We ran r2SCAN on the (111) facet of SnRh$_{3}$ (Pm-3m, No. 221) (slab thickness = 6.8 Å) and found that its WF is 4.61 eV. When the (100) surface of YIr4Ge6 (I-42m) (9.9 Å film) is calculated with HISS, the WF is 4.69 eV. When the (110) facet of IrScLiSb (F-43m, No. 216) (slab thickness = 6.8 Å) is calculated with r2SCAN+D3(BJ)-ATM, the WF is 2.56 eV. We ran PBEsol on the (11-20) facet of Hf$_{4}$Sb$_{2}$AsP (P-3m1, No. 164) (slab thickness = 9.5 Å) and found that its WF is 4.08 eV. We ran r2SCAN on the (101) facet of FeMn$_{2}$B$_{2}$ (P4/mbm, No. 127) (slab thickness = 6.4 Å) (remark: doubtful) and found that its WF is 4.26 eV. When the (0001) facet of Fe (R-3m, No. 166) (slab thickness = 13.5 Å) is calculated with LDA, the WF is 5.51 eV. In the lab, Fe (bcc, Im-3m) shows a work function of 4.7 eV (photoelectric). We ran r2SCAN on the (101) facet of Au$_{4}$VHf (P4/mmm, No. 123) (slab thickness = 6.4 Å) and found that its WF is 4.66 eV. When the (0001) surface of Sc4Ir3 (R-3m) (21.9 Å film) is calculated with PBEsol, the WF is 2.89 eV. We ran HSE06 on the (100) facet of Cu$_{2}$Pd$_{5}$Ti (I4/mmm, No. 139) (slab thickness = 7.9 Å) and found that its WF is 4.50 eV. We ran HISS on a (010) film of Sc2PtPdGa4 (about 8 Å thick (on the ordered crystal's own axes), with Sn for the outermost Ga) and found that its WF is 4.21 eV. We ran r2SCAN+SOC on the (110) facet of CuAuTiHf (P4mm, No. 99) (slab thickness = 4.6 Å) and found that its WF is 4.30 eV. We ran r2SCAN on the (10-10) facet of Nb$_{5}$Ta$_{4}$ (P-3m1, No. 164) (slab thickness = 12.0 Å) and found that its WF is 3.82 eV. When the (110) facet of SnVTi$_{2}$ (P4/mmm, No. 123) (slab thickness = 7.0 Å) is calculated with PBEsol, the WF is 4.51 eV. We ran r2SCAN on the (10-10) facet of AlCu$_{3}$Ti$_{2}$ (P6$_{3}$/mmc, No. 194) (slab thickness = 4.3 Å) and found that its WF is 3.98 eV. When the (110) facet of Al$_{2}$ZnSc$_{3}$ (P4/mmm, No. 123) (slab thickness = 9.3 Å) is calculated with PBEsol (remark: doubtful: the cells may differ in a second way, such as a distortion that only some of them made, so their differences needn't come from the stated change), the WF is 3.76 eV. We ran HSE06 on a (001) film of Mg2YNi (about 12 Å thick (on the ordered crystal's own axes), with Cd for the outermost Mg) and found that its WF is 3.69 eV. When the (11-20) facet of Nb$_{3}$TiCN$_{3}$ (R3m, No. 160) (slab thickness = 7.7 Å) is calculated with mTASK, the WF is 2.36 eV. We ran PBEsol on the (100) facet of AlIn$_{4}$As$_{5}$ (I-4, No. 82) (slab thickness = 4.7 Å) (remark: doubtful) and found that its WF is 4.34 eV. We ran r2SCAN+SOC on the (111) surface of Y6Al2C (Fm-3m) (22.1 Å film) and found that its WF is 3.61 eV. When the (101) facet of AlFrGe (P4/nmm, No. 129) (slab thickness = 7.9 Å) is calculated with PBEsol, the WF is 1.96 eV. We ran r2SCAN+SOC on the (110) surface of TaCu2Al (P4mm) (6.0 Å film) and found that its WF is 4.38 eV. We ran SOGGA on the (100) facet of Sn$_{2}$Nb$_{2}$ZrHf (I4mm, No. 107) (slab thickness = 8.0 Å) and found that its WF is 4.20 eV. When the (111) facet of cubic Al$_{3}$Zr (slab thickness = 7.1 Å) is calculated with r2SCAN, the WF is 4.53 eV. Experiment gives Al3Zr (phase not stated) a work function of 3.31 eV (1400 K, approximate). We ran LDA on the (100) surface of HfNi2Cu (I4/mmm) (7.5 Å film) and found that its WF is 4.45 eV. When the (100) facet of Pd$_{2}$HfSi$_{2}$ (I4/mmm, No. 139) (slab thickness = 3.9 Å) is calculated with vdW-DF3-opt1, the WF is 4.64 eV. When the (001) surface of YFe4Sn6 (I-42m) (9.4 Å film) is calculated with BEEF-vdW, the WF is 4.55 eV. We ran r2SCAN on the (110) facet of RuCaBa$_{2}$O$_{6}$ (Fm-3m, No. 225) (slab thickness = 8.8 Å) (remark: not the ground state) and found that its WF is 4.42 eV. When the (10-10) facet of Cu$_{3}$Sc$_{3}$SiGe$_{2}$ (P-62m, No. 189) (slab thickness = 5.6 Å) is calculated with PBEsol, the WF is 3.38 eV. We ran HSE06 on the neutral Vac$_\text{Se}$ defect (site 1 of 4) in a sheet of TaZr$_{3}$Se$_{8}$ (calculated in a cell of 36 atoms) and found that its WF is 5.05 eV. We ran r2SCAN+SOC on the Br$_\text{Se}$ defect (site 2 of 3) in a sheet of Ta$_{2}$NiSe$_{6}$ (site fraction 1/18) (remark: doubtful) and found that its WF is 5.06 eV. When the (100) surface of SrMgPd (Pnma) (15.0 Å film) is calculated with PBEsol, the WF is 3.67 eV. When the (100) facet of Ni$_{3}$Ta$_{2}$ (P4/nmm, No. 129) (slab thickness = 4.7 Å) is calculated with r2SCAN, the WF is 4.25 eV.